First-principles data

Sr3In4Ga2As6 (0 0 1) surface (space group C2/c) | r2SCAN | surface energy σ 0.84 J/m2
MgHf3B8 (1 0 2) surface (space group Pmmm) | r2SCAN | surface energy σ 2.91 J/m2
half-Heusler FeTiTe (1 0 0) surface, no spin | r2SCAN+rVV10 | surface energy σ 2.22 J/m2
CrVO4-type iron orthovanadate (0 1 1) surface | r2SCAN+U | surface energy σ 0.58 J/m2
Cd3ZnSn4As8 (1 1 0) surface (space group P-4) | r2SCAN+rVV10 | surface energy σ 0.70 J/m2
MgSn6Ge7Te14 (10-11) surface (space group R3) | r2SCAN+rVV10 | surface energy σ 0.40 J/m2
La6Mg23Si (1 0 0) surface (space group Fm-3m) | r2SCAN | surface energy σ 0.86 J/m2
TlAuGeTe3 (1 1 0) surface (space group I422) | r2SCAN | surface energy σ 0.15 J/m2
Sr3Ca3HfSn5O18 (0 1 1) surface (space group P2_1/m) | r2SCAN | surface energy σ 0.97 J/m2
Ca7(CN2)3F8 (3 1 -1) surface (space group C2/m) | r2SCAN | surface energy σ 0.51 J/m2
Cu2Mg2Hg3CdGa2Te10 (0 1 0) surface (space group C2) | r2SCAN+rVV10 | surface energy σ 0.47 J/m2
Os4GaSi3 (1 1 0) surface (space group P4/mmm) | PBEsol | surface energy σ 2.12 J/m2
Nb2MoTcB6 (1 1 1) surface (space group Amm2) | r2SCAN | surface energy σ 2.36 J/m2
GeSi2O6 (0 0 1) surface (space group C2) | r2SCAN | surface energy σ 0.59 J/m2
Ac2Ge2O7 (1 0 2) surface (space group P2_1/c) | r2SCAN (remark: perhaps lowered by a distortion) | surface energy σ 0.89 J/m2
tin(II) oxide (11-21) surface (space group P31c) | r2SCAN+rVV10 | surface energy σ 0.54 J/m2
TaPt2 (1 0 0) surface (space group Cmcm) | r2SCAN | surface energy σ 2.44 J/m2
Ru2Be3Ge (1 0 2) surface (space group P4/mmm) | PBEsol | surface energy σ 1.92 J/m2
BeGa2SnAs4 (2 1 1) surface (space group I-42m) | r2SCAN | surface energy σ 0.85 J/m2
TiFeSb (1 1 1) surface (space group F-43m) | r2SCAN | surface energy σ 1.65 J/m2
Tb2Fe17C (1 1 1) surface (space group C2/m) | r2SCAN | surface energy σ 2.10 J/m2
MnRh2O4 (space group Fd-3m), (311) surface | r2SCAN (remark: may be polar) | surface energy σ 1.66 J/m2
BiNb3SbTe5 (1 0 1) surface (space group Fmm2) | r2SCAN+rVV10 (remark: may be polar) | surface energy σ 1.08 J/m2
LiSrO (1 1 1) surface (space group P4/nmm) | r2SCAN | surface energy σ 0.56 J/m2